Simulation summary

PBE+D3(BJ) run on trigonal ordered Si1.5Ge0.5C (No. 156), arsenic on the germanium site, 1 in 4 finished: average DOS within approximately ±0.4 eV of the Fermi level = 0.201 states/eV per atom